Computed values

With SevenNet-l3i5 (machine-learned potential), we obtain for Zr4GaCdC2 (P-6m2) (remark: without LO-TO splitting) a top optical phonon of 477 cm⁻¹.

With PET-OMAD-S+D3(BJ) (machine-learned potential), we obtain for HgCd2S2Se (R3m) (remark: without LO-TO splitting) a top optical phonon of 289 cm⁻¹.